optB88-vdW//rev-vdW-DF2 gives the reaction Rh(CH3)(PF3)2* → Rh(PF3)2* + CH3* on Rh(211) (remark: the same calculation in rev-vdW-DF2 missed its lab check) an Ea from the adsorbed reactant of 0.05 eV.
DFT-LDA predicts that HfO2:Sr (Pca2₁, 3.12% cation-site substitution, 1.56% of O sites vacant for charge balance) ((001)-oriented film at -2% biaxial strain, single Hf31SrO63 special quasirandom structure) (remark: not checked against measurements) has a unit-cell dimension a of 5.089 angstrom, a b of 4.882 angstrom and a c-axis lattice parameter of 5.093 angstrom.